## (010) YB$_2$C surface (Pbam, orthorhombic), 13.6 Å film
DFT (r2SCAN) results
surface energy: 2.68 J/m2

## La2YNi (P4mm), (110) surface, 7.4 Å film
DFT (r2SCAN) results
surface energy: 0.85 J/m2

## (100) GaZn$_3$Pt$_4$ surface (I4/mmm, tetragonal), 4.0 Å film
HISS results
remark: doubtful: it includes the strain energy of another functional's geometry
surface energy: 1.73 J/m2

## (100) Zn$_4$CdSSe$_4$ surface (I-4m2, tetragonal), 4.0 Å film
PET-MAD-S 1.6 (machine-learned potential) results
surface energy: 0.36 J/m2

## (110) TlFr$_4$Br$_5$ surface (I4, tetragonal), 16.0 Å film
DFT-PBEsol results
surface energy: 0.14 J/m2

## carbon nitride imide (HC$_2$N$_3$), (110) face, 7.7 Å film
DFT (LDA) results
remark: doubtful: it includes the strain energy of another functional's geometry
surface energy: 0.66 J/m2

## (10-10) TaYN$_2$ surface (R-3m, rhombohedral), 3.7 Å film
hybrid DFT (HSE06) results
remark: doubtful: it includes the strain energy of another functional's geometry
surface energy: 2.07 J/m2

## ScHfN2 (R-3m), (11-20) surface, 9.5 Å film
rMS-RPBEl results
remark: doubtful: it includes the strain energy of another functional's geometry
surface energy: 2.88 J/m2